First-principles data

HSE12s predicts that the (10-10) surface of NbV2 (P63/mmc) (13.1 Å film) has a density of states within about 0.2 eV of the Fermi energy of 0.668 states/eV per atom. rev-vdW-DF2 predicts that the PdPb2 (100) surface (I4/mcm) (10.3 Å film) (remark: doubtful) has a density of states within about 0.2 eV of the Fermi energy of 0.637 states/eV per atom. DFT (PBEsol) gives the TiV3 (110) surface (Cmcm) (9.9 Å film) a density of states within about 0.2 eV of the Fermi energy of 1.501 states/eV per atom. DFT-LDA gives Co4Zn (I4/m) a density of states within about 0.2 eV of the Fermi energy of 1.291 states/eV per atom, a spin polarization near E_F of -66.44 % and a largest local magnetic moment (spin contribution) of 1.476 μB. BLYP gives the Mg3ScNi4 (110) surface (P4/mmm) (4.4 Å film) a density of states within about 0.2 eV of the Fermi energy of 0.721 states/eV per atom. DFT-LDA predicts that the CaNiSb2 (100) surface (P4/nmm) (8.6 Å film) (remark: doubtful) has a density of states within about 0.2 eV of the Fermi energy of 0.410 states/eV per atom. DFT (PBEsol) predicts that the CaMgIn (10-10) surface (P-62m) (6.9 Å film) (remark: doubtful) has a density of states within about 0.2 eV of the Fermi energy of 0.838 states/eV per atom. r²SCAN+D3(BJ) predicts that a 2D slab of HfTaSSe3 (Pm) (1 layer) has a density of states within about 0.2 eV of the Fermi energy of 0.347 states/eV per atom. DFT (PBEsol) predicts that the Mg8Pt2Bi3 (110) surface (Cmmm) (15.3 Å film) has a density of states within about 0.2 eV of the Fermi energy of 0.371 states/eV per atom. r2SCAN meta-GGA predicts that the LaNiSi2 (11-20) surface (R-3m) (5.9 Å film) (remark: doubtful) has a density of states within about 0.2 eV of the Fermi energy of 0.496 states/eV per atom. r2SCAN meta-GGA predicts that Pd6SnSb2 (P-62m) has a density of states within about 0.2 eV of the Fermi energy of 0.360 states/eV per atom. r²SCAN+rVV10 predicts that Nb2CSSe (P3m1) has a density of states within about 0.2 eV of the Fermi energy of 0.225 states/eV per atom. r2SCAN meta-GGA gives the Hf3Ti3GeSi2 (10-10) surface (P-62m) (6.0 Å film) a density of states within about 0.2 eV of the Fermi energy of 1.310 states/eV per atom. v2-sregTM predicts that the Hf4GePN2 (11-20) surface (P-6m2) (6.6 Å film) has a density of states within about 0.2 eV of the Fermi energy of 0.547 states/eV per atom. DFT (PBEsol) gives the Rh2WO6 (001) surface (P4_2/mnm) (13.5 Å film) a density of states within about 0.2 eV of the Fermi energy of 0.494 states/eV per atom. r²SCAN+SOC gives the (001) surface of V2Ru2Ga (Cmcm) (8.3 Å film) a density of states within about 0.2 eV of the Fermi energy of 0.796 states/eV per atom. HSE06 hybrid DFT gives the Zr3NbC2N2 (11-20) surface (R-3m) (8.1 Å film) a density of states within about 0.2 eV of the Fermi energy of 0.272 states/eV per atom. r2SCAN meta-GGA predicts that the Bi3AsSe2 (010) surface (C2/c) (6.9 Å film) (remark: doubtful) has a density of states within about 0.2 eV of the Fermi energy of 0.377 states/eV per atom. optB88-vdW predicts that a slab model of the (010) surface of BaAg (about 10 Å thick, with Au for the outermost Ag) has a density of states within about 0.2 eV of the Fermi energy of 0.638 states/eV per atom. HSE06 hybrid DFT gives Y3PtIn5 (P-62m) a density of states within about 0.2 eV of the Fermi energy of 0.231 states/eV per atom. HSE06 hybrid DFT gives the (100) surface of ZrS (P4/nmm) (16.1 Å film) a density of states within about 0.2 eV of the Fermi energy of 0.394 states/eV per atom. MS-PBEl gives the (010) surface of Hf2ZrTiN2 (Amm2) (11.2 Å film) a density of states within about 0.2 eV of the Fermi energy of 0.739 states/eV per atom. DFT (PBEsol) predicts that the (110) surface of YAgCu (I4mm) (5.0 Å film) has a density of states within about 0.2 eV of the Fermi energy of 0.817 states/eV per atom. r2SCAN meta-GGA predicts that LaPd2Ga2 (P4/nmm) has a density of states within about 0.2 eV of the Fermi energy of 0.669 states/eV per atom. r2SCAN meta-GGA predicts that the (101) surface of Mg4FeRh5 (P4/mmm) (12.0 Å film) has a density of states within about 0.2 eV of the Fermi energy of 0.468 states/eV per atom and a largest local magnetic moment (spin contribution) of 3.472 μB. r²SCAN+SOC gives the Pt4Cu (110) surface (I4/m) (8.6 Å film) a density of states within about 0.2 eV of the Fermi energy of 1.297 states/eV per atom. HISS gives the Ti2Nb (001) surface (I4/mmm) (17.5 Å film) a density of states within about 0.2 eV of the Fermi energy of 1.204 states/eV per atom. DFT (PBEsol) predicts that the (11-20) surface of SrMg2Pt (R3m) (13.8 Å film) (remark: doubtful) has a density of states within about 0.2 eV of the Fermi energy of 0.546 states/eV per atom. DFT-LDA gives the Fe3Ni (0001) surface (R-3m) (6.5 Å film) a density of states within about 0.2 eV of the Fermi energy of 1.209 states/eV per atom, a spin polarization near E_F of -55.54 % and a largest local magnetic moment (spin contribution) of 2.815 μB. DFT (PBEsol) gives La3Au2As4 (C2/m) a density of states within about 0.2 eV of the Fermi energy of 0.331 states/eV per atom, a Voigt–Reuss–Hill shear modulus of 29.58 GPa, an aggregate Young's modulus Y (VRH) of 78.73 GPa, a Poisson's ratio ν_H in the Hill approximation of 0.331, a longitudinal sound velocity v_l (polycrystalline) of 3.693 km s⁻¹ and a transverse elastic wave velocity in the polycrystal of 1.857 km s⁻¹. DFT (PBEsol) predicts that a slab model of the (10-10) surface of MgSc2B6 (about 14 Å thick ({11-20} on the underlying hexagonal axes)) has a density of states within about 0.2 eV of the Fermi energy of 0.237 states/eV per atom. r2SCAN meta-GGA gives the Ca6AgGa5 (100) surface (Cmmm) (7.7 Å film) (remark: doubtful: the cells may differ in a second way, such as a distortion that only some of them made, so their differences needn't come from the stated change) a density of states within about 0.2 eV of the Fermi energy of 0.607 states/eV per atom.